We ran HSE03 on the (110) face of Ir3MgNb2 in P4/mmm, tetragonal (8.2-Å-thick slab) and found that its workfunction is 4.50 eV.

We ran GGA-PBEsol on the (11-20) face of HoKS2 in R-3m, rhombohedral (6.0-Å-thick slab) (remark: not the ground state) and found that its magnetization M is 1.00 μ_B/atom.

We ran r2SCAN+rVV10 on niobium-site lead in Mg3Nb6O11 in P-3m1, trigonal (substituted fraction x = 1/12) and found that its net spin magnetization integrated over the cell is 1 μB and its highest spin magnetic moment among all atomic sites is 0.109 μB.

We ran r²SCAN on Ti substituting for Al in GaAlSb2 in I-42d (1 in 10) and found that its substitution energy E_sub is 0.95 eV.

We ran GGA-PBEsol on Cu4Ge in P4/nbm, tetragonal and found that its cell volume per atom is 13.2 Å³ per atom.

We ran r2SCAN+rVV10 on vanadium-site tantalum in As2Rb2V in Ibam, orthorhombic (substituted fraction x = 1/6) (remark: doubtful: it includes the strain energy of another functional's geometry) and found that its substitution energy E_sub is 0.15 eV.

When a (0001) film of Fe2Al (about 10 Å thick ({111} on the underlying cubic axes)) is calculated with HSE (remark: doubtful), the workfunction is 3.93 eV.

We ran HSE on CaLaYAg in P4mm (remark: doubtful) and found that its mean Fermi velocity ⟨vF⟩ is 2.957 10⁵ m/s.

We ran HSE on Mg4NSb2 in I4/mmm, tetragonal and found that its density of states N(E) averaged over approximately EF ± 0.4 eV is 0.329 states/eV per atom.

When Si substituting for P (site 3 of 3) in B5P3AsSb in R3m (1 in 12) is calculated with PET-OMat-S (machine-learned potential), the substitution energy E_sub is 1.03 eV.

We ran GGA-PBEsol on the (001) surface of Nb6Mo5Ge in Immm (13.5 Å film) and found that its workfunction is 4.78 eV.

We ran PET-OMat-S (machine-learned potential) on a neutral aluminum vacancy (site 2 of 3) in Al3B2InP6 in P1, triclinic (vs. pure elements, 24 atoms/cell) (remark: doubtful: the cell, or its vacuum, may be too small for this result) and found that its formation energy E_f is 2.57 eV.

We ran GGA-PBEsol on Ga8InZn6 in R-3, rhombohedral and found that its cell volume per atom is 17.4 Å³ per atom.

When Ba3Ir3NiRu2Sb6 in F222, orthorhombic is calculated with HSE, the density of states N(E) averaged over approximately EF ± 0.4 eV is 0.458 states/eV per atom.

When Mo2NbSe8W in Cm, monoclinic is calculated with LDA, the density of states N(E) averaged over approximately EF ± 0.4 eV is 0.338 states/eV per atom.

When MnO6PbTe in P312, trigonal is calculated with r²SCAN (remark: not the ground state), the magnetization M is 0.33 μ_B/atom.